Within vdW-DF2, MnFe2PtNi12 in I4/mmm is found to have a density of states within about 0.4 eV of the Fermi level of 1.078 states/eV per atom, a spin polarisation near the Fermi level of -34.70 % and a largest spin moment on one atom of 3.367 μB.